DFT results

* CrXeF6 (No. 14): r2SCAN+U+rVV10 shifted to the HSE06 gap E_onset (direct absorption, α = 1/μm) 4.22 eV, theoretical absorption onset energy minus bandgap 0.77 eV, E_onset (direct absorption, α = 10/μm) 5.33 eV, α_direct at λ = 589 nm 0.00 per μm, η_max of an ideal 0.5 μm thick solar cell (direct transitions only) 0.2 %
* Sr2TcO4 (I4/mmm): r2SCAN shifted to the HSE06 gap E_onset (direct absorption, α = 1/μm) 3.37 eV, theoretical absorption onset energy minus bandgap 0.57 eV, E_onset (direct absorption, α = 10/μm) 3.45 eV, α_direct at λ = 589 nm 0.00 per μm, η_max of an ideal 0.5 μm thick solar cell (direct transitions only) 1.6 %
* C14H12CdO7 (No. 46): r2SCAN+rVV10 shifted to the HSE06 gap E_onset (direct absorption, α = 1/μm) 4.30 eV, theoretical absorption onset energy minus bandgap 0.01 eV, E_onset (direct absorption, α = 10/μm) 4.30 eV, α_direct at λ = 589 nm 0.00 per μm, η_max of an ideal 0.5 μm thick solar cell (direct transitions only) 0.0 %
* Li2PbCdBr6 (No. 146): r2SCAN shifted to the HSE06 gap + spin-orbit coupling E_onset (direct absorption, α = 1/μm) 3.62 eV, theoretical absorption onset energy minus bandgap 0.04 eV, E_onset (direct absorption, α = 10/μm) 3.73 eV, α_direct at λ = 589 nm 0.00 per μm, η_max of an ideal 0.5 μm thick solar cell (direct transitions only) 0.8 %
* Y2O2S (P63/mmc): r2SCAN shifted to the HSE06 gap E_onset (direct absorption, α = 1/μm) 4.48 eV, theoretical absorption onset energy minus bandgap 0.50 eV, E_onset (direct absorption, α = 10/μm) 5.39 eV, α_direct at λ = 589 nm 0.00 per μm, η_max of an ideal 0.5 μm thick solar cell (direct transitions only) 0.0 %
* Sr6CdZr(BO3)6 (No. 148): r2SCAN shifted to the HSE06 gap E_onset (direct absorption, α = 1/μm) 6.11 eV, theoretical absorption onset energy minus bandgap 0.19 eV, E_onset (direct absorption, α = 10/μm) 6.21 eV, α_direct at λ = 589 nm 0.00 per μm, η_max of an ideal 0.5 μm thick solar cell (direct transitions only) 0.0 %
* Sr2V2O4(SeO3)3 (No. 14): r2SCAN shifted to the HSE06 gap E_onset (direct absorption, α = 1/μm) 4.34 eV, theoretical absorption onset energy minus bandgap 0.35 eV, E_onset (direct absorption, α = 10/μm) 4.71 eV, α_direct at λ = 589 nm 0.00 per μm, η_max of an ideal 0.5 μm thick solar cell (direct transitions only) 0.0 %
* PbThF6 (No. 13): r2SCAN+rVV10 shifted to the HSE06 gap E_onset (direct absorption, α = 1/μm) 7.32 eV, theoretical absorption onset energy minus bandgap 0.18 eV, E_onset (direct absorption, α = 10/μm) 7.47 eV, α_direct at λ = 589 nm 0.00 per μm, η_max of an ideal 0.5 μm thick solar cell (direct transitions only) 0.0 %
* TlHg5Cl11 (No. 12): r2SCAN+rVV10 shifted to the HSE06 gap E_onset (direct absorption, α = 1/μm) 4.36 eV, theoretical absorption onset energy minus bandgap 0.65 eV, E_onset (direct absorption, α = 10/μm) 4.91 eV, α_direct at λ = 589 nm 0.00 per μm, η_max of an ideal 0.5 μm thick solar cell (direct transitions only) 0.0 %
* leningradite PbCu3V2O8Cl2: r2SCAN shifted to the HSE06 gap E_onset (direct absorption, α = 1/μm) 2.99 eV, theoretical absorption onset energy minus bandgap 0.22 eV, E_onset (direct absorption, α = 10/μm) 3.42 eV, α_direct at λ = 589 nm 0.00 per μm, η_max of an ideal 0.5 μm thick solar cell (direct transitions only) 4.5 %
* C13H13NO (P-1): r2SCAN+rVV10 shifted to the HSE06 gap E_onset (direct absorption, α = 1/μm) 4.61 eV, theoretical absorption onset energy minus bandgap 0.10 eV, E_onset (direct absorption, α = 10/μm) 4.72 eV, α_direct at λ = 589 nm 0.00 per μm, η_max of an ideal 0.5 μm thick solar cell (direct transitions only) 0.0 %
* C32H30Cu2N6O6 (P-1): r2SCAN+rVV10 shifted to the HSE06 gap E_onset (direct absorption, α = 1/μm) 3.55 eV, theoretical absorption onset energy minus bandgap 0.03 eV, E_onset (direct absorption, α = 10/μm) 4.87 eV, α_direct at λ = 589 nm 0.00 per μm, η_max of an ideal 0.5 μm thick solar cell (direct transitions only) 0.2 %
* Bi(SeO3)Cl (Pnma): r2SCAN shifted to the HSE06 gap + spin-orbit coupling E_onset (direct absorption, α = 1/μm) 4.21 eV, theoretical absorption onset energy minus bandgap 0.14 eV, E_onset (direct absorption, α = 10/μm) 4.35 eV, α_direct at λ = 589 nm 0.00 per μm, η_max of an ideal 0.5 μm thick solar cell (direct transitions only) 0.0 %
* ZnMn3F8 (No. 21): r2SCAN+U shifted to the HSE06 gap E_onset (direct absorption, α = 1/μm) 5.95 eV, theoretical absorption onset energy minus bandgap 1.32 eV, E_onset (direct absorption, α = 10/μm) 7.88 eV, α_direct at λ = 589 nm 0.00 per μm, η_max of an ideal 0.5 μm thick solar cell (direct transitions only) 0.0 %
* CaCuSF (P4/nmm): r2SCAN shifted to the HSE06 gap E_onset (direct absorption, α = 1/μm) 2.95 eV, theoretical absorption onset energy minus bandgap 0.05 eV, E_onset (direct absorption, α = 10/μm) 3.81 eV, α_direct at λ = 589 nm 0.00 per μm, η_max of an ideal 0.5 μm thick solar cell (direct transitions only) 4.9 %
* C12H14CoN4O6 (P-1): r2SCAN+rVV10 shifted to the HSE06 gap E_onset (direct absorption, α = 1/μm) 3.19 eV, theoretical absorption onset energy minus bandgap 0.03 eV, E_onset (direct absorption, α = 10/μm) 3.69 eV, α_direct at λ = 589 nm 0.00 per μm, η_max of an ideal 0.5 μm thick solar cell (direct transitions only) 2.7 %